First-principles data

The (101) surface of FrAlGe [P4/nmm] (7.9 Å film) was studied in r²SCAN, where its work function φ equals 1.63 eV.